Computed values

Crystal	Space group	Case	Method	Remark	Result
Sr3Pb2O7	I4/mmm	-	DFT-PBEsol	doubtful: two programs disagree under PBEsol	harmonic mean of the directional hole effective masses 1.033 m0
PuCo2Si2	Fmmm	+1.5% uniaxial strain along [100]	DFT-PBEsol	-	maximum first-shell bond length around silicon 2.466 Å; mean transverse normal strain -0.314 %
HfCdMg3O6	No. 160	-	r²SCAN-L	doubtful: it includes the strain energy of another functional's geometry	enthalpy of formation -2.41 eV atom⁻¹
ZrTiSi	P4/nmm	-	DFT-r2SCAN	-	unit cell dimension a 3.827 Å; c 7.334 Å; ρ_calc 5.169 g/cc; average nearest-neighbor distance 2.618 Å